First-principles data

When Au2ClBr (I41md) (-3.6% biaxial strain in the (001) plane, other dimensions held) is calculated with PBE0@PBE, the theoretical E_gap is 3.30 eV.
We ran DFT-PBEsol on marcasite-type osmium diphosphide (+2% uniaxial strain along [100]) (remark: doubtful) and found that its ε_∞ (isotropic average) is 18.11 and its mean long-wavelength refractive index is 4.256.